DFT results

crystal & space group & theory & formation energy [eV/atom] \\
\hline
C₂₂H₁₈F₄I₂N₂S₂ & P-1, No. 2 & r2SCAN+rVV10 & -0.17 \\
CoCu₃Be₄ & P4/mmm, No. 123 & DFT-r2SCAN & -0.15 \\